SrGdAgS3 [C2/m] | r2SCAN shifted to the HSE06 gap | calculated onset above band gap 0.68 eV | onset of direct absorption at 10 per μm 3.16 eV | direct absorption at 589 nm 0.11 per μm | efficiency of an ideal solar cell 0.5 μm thick by direct absorption 10.5 %
Ni₆Si₂Y₃ [Im-3m, cubic] | r²SCAN | plasma frequency 1.38 eV | rms Fermi velocity 2.20 ×10⁵ m/s | resistivity times mean free path 60.7 ×10⁻¹⁶ Ω m²
SnTe₄Tl₂U [P2/m, monoclinic] | r2SCAN+rVV10 | hole mass (along b) 0.19 m_e | hole mass (at 9° from [101]) 0.31 m_e | hole mass (at 6° from [10−1]) 2.9 m_e
CoRh₆Ru [P4/mmm, tetragonal] | r²SCAN | shear modulus 161 GPa | Young's modulus 404 GPa | Poisson ratio 0.25 | density 12 g/cm³ | hydrostatic bulk modulus 273 GPa | universal anisotropy index 0.39